Computed values

At the DFT (PBEsol) level, a neutral V vacancy in CoV2O6 (C2/m) (27-atom cell) shows a mean outward relaxation of the nearest neighbours around the defect of 0.227 Å and a largest displacement of a host atom of 0.609 Å.
At the CHGNet 0.3.0+D3(BJ) (machine-learned potential) level, an atomically thin sheet of SiSSe (#156) (1-layer slab) shows a cleavage energy Ecl of 0.40 J m-2.
In experiments on Sn (I41/amd), the mean surface energy is 0.685 J/m² (in Sn vapour, wire stretching). At the PBE+SOC level, bct Sn(110) surface (#139) (10.3 Å thick film) (remark: doubtful: it includes the strain energy of another functional's geometry) shows a surface energy σ of 0.38 J m-2.
At the DFT (PBE) level, the (100) surface of Mg5ZnO6 (C2/m) (4.5 Å film) shows an E_vac − E_CBM of 3.36 eV.
According to DFT (PBE), a neutral C interstitial in Ba3Au2 (R-3) (30-atom cell) has a density of states within about 0.4 eV of the Fermi energy of 0.738 states/eV per atom.
At the DFT (PBEsol) level, a (100)-cut slab of HfTiO₄ (thickness ≈ 12 Å, indices referred to the ordered cell) shows an E_vac − E_CBM of 3.75 eV.
At the DFT (PBEsol) level, Mg3ZnSnSiO8 (R3m) shows a polycrystalline transverse sound velocity of 3.888 km s⁻¹ and a θD from the mean sound velocity of 591.4 K.
According to DFT (PBEsol), Al_Zn (site 2 of 3) in CdZn₃O₄ (#160) (1 in every 12 substituted) has a theoretical HOMO-LUMO gap of 0.000 eV.
According to DFT (PBE), NiCu₂Al(112̄0) surface (#156) (8.0 Å thick film) has an E_vac − EF of 4.29 eV.
At the DFT (r2SCAN) level, Ge substituting for Sb in SrCuSb (P63/mmc) (1 in 8) shows a density of states within about 0.4 eV of the Fermi energy of 0.153 states/eV per atom.
At the DFT (PBE) level, Hf2Ta3C5 (I4/mmm) shows a unit-cell parameter a of 3.213 Å, a length of lattice vector c of 22.68 Å, a mass per unit volume of 13.62 g/cm^3, an average nearest-neighbour interatomic distance of 2.237 Å and a shortest interatomic distance of 2.221 Å.
According to DFT (PBE), tetragonal WSi₂(110) surface (6.9 Å thick film) has a density of states within about 0.2 eV of the Fermi energy of 0.723 states/eV per atom.